Simulation summary

crystal; symmetry; system; method; remark; result
tetragonal Au2GaAlSe4; I-42m; -; PBEsol+D3(BJ); -; V/N 24 Å^3/atom
Ba2Mg2CuAg; Imma; -; r2SCAN+SOC; doubtful: it includes the strain energy of another functional's geometry; heat of formation -0.1 eV atom⁻¹
rhombohedral barium hexafluorostannate; R-3m; ε = +2% along [11-20], all other strain components zero; GGA-PBEsol; without LO-TO splitting; maximum zone-center phonon frequency (no LO-TO splitting) 558 1/cm
rhombohedral strontium hexafluorogermanate; R-3m; -; PBEsol+U; without LO-TO splitting; maximum zone-center phonon frequency (no LO-TO splitting) 614 1/cm
trigonal Sc2GaN3; P3m1; with the lattice vectors of In2GaN3; GGA-PBEsol; -; lowest Γ-point phonon frequency excluding acoustic modes (imaginary reported as negative) 98.26 1/cm
rhombohedral Sr3CaPt6Zn2; R3m; -; GGA-PBEsol; -; "electronic DOS in a window of about ±0.4 eV centered on the Fermi energy 0.348 states/eV per atom; modulus of rigidity (Hill average) 48.82 GPa; isotropic Young's modulus in the Voigt–Reuss–Hill (VRH) scheme 128.3 GPa; maximum phonon frequency at Γ (simulation cell) 221.5 1/cm; ΔH_mix relative to Ca2Pt3Zn (R-3m) and Sr2Pt3Zn (R-3m) 3.872 meV per atom; Poisson's ratio (Voigt–Reuss–Hill average) 0.314"
orthorhombic Mo2TiSi3; Amm2; ε = +1.5% along [010], all other strain components zero; GGA-PBEsol; -; "electronic DOS in a window of about ±0.2 eV centered on the Fermi energy 0.168 states/eV per atom; strain energy 3.545 meV per atom; axial stress under uniaxial loading (tensile positive) 5.254 GPa"
orthorhombic Sc3Ir2Cu; Cmmm; -; MACE-MPA-0 (machine-learned potential); -; "modulus of rigidity (Hill average) 58.10 GPa; isotropic Young's modulus in the Voigt–Reuss–Hill (VRH) scheme 152.8 GPa; Poisson's ratio (Voigt–Reuss–Hill average) 0.315; polycrystalline longitudinal elastic wave velocity vl 4.751 km s⁻¹; polycrystalline transverse sound velocity 2.468 km s⁻¹; Debye temperature ΘD from the average sound velocity 320.4 K"
monoclinic ReCr5; P2/m; -; PBEsol+DMFT; -; "largest long-lived d-shell local moment in the paramagnetic state 0.333 Bohr magnetons; largest instantaneous d-shell moment m_inst 2.056 Bohr magnetons; effective mass enhancement 1.316"
PdAgO2; Pmna; -; MACE-MPA-0 (machine-learned potential); -; V/N 14 Å^3/atom
monoclinic potassium metaaluminate; C2; -; GGA-PBEsol; -; calculated minimum vertical band gap 3.491 eV
Cr3Si-type Nb3Pt; -; -; vdW-DF2; -; electronic DOS in a window of about ±0.4 eV centered on the Fermi energy 1.131 states/eV per atom
tetragonal CoFeSb; P4/nmm; -; GGA-PBEsol; -; Debye temperature ΘD from the average sound velocity 328.8 K
Ba2Sb2O7; Imma; -; GGA-PBEsol; without LO-TO splitting; maximum zone-center phonon frequency (no LO-TO splitting) 706 1/cm
ZnO; P42/mnm; -; r2SCAN+D3(BJ)-ATM; -; lowest Γ-point phonon frequency excluding acoustic modes (imaginary reported as negative) 46.43 1/cm
rhombohedral YTiN2; R-3m; -; r²SCAN; without LO-TO splitting; maximum zone-center phonon frequency (no LO-TO splitting) 594 1/cm